DFT results

TS1 of aqueous Si-N scission by OH⁻ (silicon nitride modeled as the cluster Si(NH₂)₃-NH₂), no further explicit waters, etchant at 1 mol/L, associative path; at this point: Si-O forms by B3LYP-D4/C-PCM → Si–N distance to the leaving group 1.744 Å, unsigned wavenumber of the imaginary mode 164 cm-1, forming Si–O bond distance 2.516 Å, bond angle between the attacking and departing groups 79 degrees
fifth intermediate in the aqueous cleavage of the Si-N bond of Si(NHSiH3)(NH2)2-NH2 (a cluster model of silicon nitride) by two HF, 3 further explicit waters, etchant at 1 mol/L, its parts already together, associative path; at this point: adduct by B3LYP-D4/C-PCM → Si–N distance to the leaving group 1.985 Å
first transition state in the aqueous cleavage of the Si-N bond of Si(OPO(OH)2)(OH)2-NHSiH3 (a cluster model of nitride in phosphoric acid) by F⁻ with NH4⁺, 3 further explicit waters, etchant at 1 mol/L, its parts already together, associative path; at this point: Si-F forms by B3LYP-D4/C-PCM → Si–N distance to the leaving group 1.845 Å, unsigned wavenumber of the imaginary mode 148 cm-1, forming Si–F bond distance 2.396 Å, bond angle between the attacking and departing groups 174 degrees
first transition state for cleavage of the Si–N bond in the SiCN cluster model SiF₃-N(CH₃)₂ by OH⁻ in aqueous solution, 3 further explicit waters, etchant at 1 mol/L, associative path; at this point: Si-O forms and H transfer by B3LYP-D4/C-PCM → Si–N distance to the leaving group 1.670 Å, unsigned wavenumber of the imaginary mode 81 cm-1, forming Si–O bond distance 2.582 Å, bond angle between the attacking and departing groups 84 degrees
the second transition state in the aqueous cleavage of the Si-N bond of Si(OH)3-NH2 (a cluster model of silicon nitride) by OH⁻, 6 further explicit waters, etchant at 1 mol/L, associative path; at this point: Si-N breaks by B3LYP-D4/C-PCM → Si–N distance to the leaving group 2.498 Å, unsigned wavenumber of the imaginary mode 127 cm-1
transition state of the gas-phase ligand exchange Ta(N(CH3)2)5 + SiH2Cl2 → Ta(N(CH3)2)4Cl + SiH2ClN(CH3)2, singlet PES, step 1/2 by ωB97X-D3(BJ) → d(Si–N) for the bond formed by the reaction 2.80 Å, MBO of the Si–N bond that forms in the reaction 0.14